- Ag6MgLi3 (space group P2_1/m), (0 1 0) surface: r2SCAN work function 3.67 eV
- PtIr2 (space group P-3m1), (01-11) surface: r2SCAN work function 5.58 eV
- Y4SiS3 (space group I4/mmm), (1 0 0) surface: r2SCAN+rVV10 work function 2.80 eV
- Sn3Zr5S (space group P6_3/mcm), (10-10) surface: r2SCAN work function 4.37 eV
- Ga3Ni7 (space group C2/m), (2 0 -1) surface: r2SCAN work function 4.60 eV
- Ti2MnFe3 (space group P63/mmc), (10-10) surface: r2SCAN work function 4.03 eV
- half-Heusler CuMgSb (space group F-43m), (1 1 0) surface: r2SCAN work function 3.92 eV
- Y2Pt4Ga3 (space group Cmce), (131) surface: r2SCAN work function 4.32 eV
- Bi2Zr (space group Pnnm), (1 0 0) surface: r2SCAN work function 4.24 eV
- Ti5Si3B (space group P6_3/mcm), (11-20) surface: r2SCAN work function 4.46 eV
- Sc8C3N (space group R-3m), (0001) surface: r2SCAN work function 4.29 eV
- Nb3TiC4 (space group Cmmm), (2 0 1) surface: r2SCAN work function 3.63 eV
- Zr2CuGe4 (space group Cmcm), (041) surface: r2SCAN work function 4.79 eV
- Ti4Sb3 (space group I-43d), (100) surface: r2SCAN work function 4.22 eV
- GdTe2 (space group P4/nmm), (112) surface: r2SCAN work function 4.41 eV
- Bi2SbSe (space group R-3m), (10-17) surface: r2SCAN+rVV10 work function 4.09 eV